Computed values

- SiSe [Cmc2₁]: r2SCAN+rVV10 magnetization M 0.0 μ_B/atom
- TiMo₆S₈ [P1]: r2SCAN meta-GGA bulk modulus K 97 GPa
- GaSi₂Se [P3̄m1]: r2SCAN+rVV10 ρ 3.79 g cm⁻³, signed distance to the hull of all other phases (positive above) 4 meV/atom, cohesive energy 4.18 eV per atom
- Li₂Lu₂Y₄N₇ [R3̄m]: r2SCAN meta-GGA shear modulus 107 GPa, elastic modulus (E) 259 GPa
- YAgS2 [P-3m1]: r2SCAN+rVV10 calculated energy gap 1.7 eV
- ZnAl₂GeN₄ [I4̄]: r2SCAN meta-GGA magnetization M 0.0 μ_B/atom
- NaCa₃B₈C₁₂ [Pmm2]: r2SCAN meta-GGA ΔEf -0.2 eV per atom
- Li₁₃Ni₆Ge₅O₂₁F₃ [Cm]: r2SCAN meta-GGA signed distance to the hull of all other phases (positive above) 17 meV/atom
- Ni₉O₁₀ [P1̄]: r2SCAN+U with the gap of HSE06, with independent particles film extinction coefficient at 365 nm 0.51, film refractive index at 365 nm 2.36
- Ni₂PdPtO₆ [R3]: Meep, on r2SCAN+U with the gap of HSE06 248 nm extinction ratio as a wire-grid polarizer 44.0 dB, transmission of the wire grid at 248 nm 42 %
- W₂S₇ [P3m1]: HSE06+D3 magnetization M 0.0 μ_B/atom
- GdFeCoNi₃ [Amm2]: r2SCAN meta-GGA maximum local magnetic moment 7.19 μ_B, Js 0.21 T, abs((N_↑ − N_↓)/(N_↑ + N_↓)) at EF 56 %, energy by which FM order is favored over the best competing order -35 meV per magnetic atom
- PON [R32]: GW (G₀W₀@r2SCAN) calculated energy gap 8.4 eV
- BeBr₂ [P4₂/nmc]: r2SCAN+rVV10 magnetization M 0.0 μ_B/atom
- PdPt₄S₅ [Cccm], (0 1 0) facet: r2SCAN meta-GGA (remark: may be polar) surface energy 1.3 J/m2
- Mo₃N₂ [P6₃/mmc]: vdW-DF-cx ρ 9.47 g cm⁻³, signed distance to the hull of all other phases (positive above) 2 meV/atom, DOS at the Fermi level 0.51 per eV per atom